DFT results

## CH2CHNCH adsorbed on the Al-terminated NiAl(100) surface
rev-vdW-DF2 results
shortest C–Al bond length between adsorbate and surface: 2.00 Å
shortest N–Al bond length between adsorbate and surface: 1.97 Å
max. C-H bond length (adsorbate): 1.10 Å
max. C-N bond length (adsorbate): 1.48 Å
C-C bond length of the adsorbed species: 1.41 Å